crystal, symmetry, method, shear modulus [GPa], Young's modulus [GPa], Poisson ratio, density [g/cm³], hydrostatic bulk modulus [GPa], universal anisotropy index
tetragonal CaRuAl4Si2, P4/mmm, DFT-r2SCAN, 56.6, 142, 0.26, 3.56, 97.3, 0.11
tetragonal Cu5AuZn4, P4/mmm, DFT-r2SCAN, 33.2, 92.3, 0.39, 10, 140, 24
HfNi4Ru, F-43m, DFT-r2SCAN, 104, 269, 0.29, 11.4, 212, 0.06
MgCo2Ge2, I4/mmm, DFT-r2SCAN, 41.6, 112, 0.35, 6.49, 127, 1.1
tetragonal Pd8Cu, I4/mmm, DFT-r2SCAN, 52.3, 143, 0.37, 11.6, 177, 1.4
C4H8Cl2CoO2, C2/c, r2SCAN+rVV10, 10.5, 26.8, 0.27, 2.08, 17.2, 1.8
orthorhombic RuTa2O7F, Cmmm, DFT-r2SCAN, 123, 314, 0.28, 7.66, 239, 1.4
tetragonal SrPd2O4, I4_1/a, DFT-r2SCAN, 40.1, 107, 0.33, 6.52, 103, 1.9
cubic Fe2NbSn, Fm-3m, DFT-r2SCAN, 84.4, 214, 0.27, 8.99, 152, 0.30
monoclinic Pr2AlGe6, C2/m, DFT-r2SCAN, 45.4, 114, 0.26, 6.39, 78.0, 0.42
tetragonal Sc8InS4, I4/m, DFT-r2SCAN, 42.5, 109, 0.28, 3.72, 80.8, 0.88
rhombohedral Cu3TeS3Cl, R3m, DFT-r2SCAN, 17.5, 47.9, 0.37, 4.67, 60.3, 2.7
tetragonal La3PdZn2, P4/mmm, DFT-r2SCAN, 18.9, 50.9, 0.35, 7.00, 55.9, 0.39
hexagonal SrNiAs, P6_3/mmc, DFT-r2SCAN, 39.5, 101, 0.27, 5.69, 72.7, 0.14
YMgPd2Ga2, P-3m1, DFT-r2SCAN, 33.5, 90.2, 0.35, 7.04, 93.7, 1.4
tetragonal Sc9GaAl2, P4/mmm, DFT-r2SCAN, 45.2, 110, 0.22, 3.38, 65.4, 0.18